HSE06-D3(BJ)//r²SCAN+rVV10 gives the reaction Hf(CH3COO)4* → Hf vacancy + Hf(CH3COO)4(g) at a top Hf atom (originally bonded to 6 F) on HfF4(100) surface (1.52 nm² cell) (remark: not checked against measurements; a state may be metastable) a desorption energy of the volatile etch product of 4.18 eV.